Simulation summary

a fit to the RPA's screening (on r2SCAN's bands) run on Ca3(PO4)2 (space group R-3m) finished: inverse screening length = 1.50 Å⁻¹
HSE06 run on CuPt-ordered GaAlAs2 (space group R3m) finished: magnetization M = 0.0 μ_B/atom
r2SCAN, with independent particles run on trigonal Pb1 Te2 (space group P-3m1, trigonal) finished: extinction coefficient κ of the film at a wavelength of 365 nm = 2.75, thin-film refractive index (n) at λ = 365 nm = 0.96
r²SCAN run on triclinic In6 Mg2 Sn1 (space group P-1, triclinic), (111) surface finished: workfunction = 3.9 eV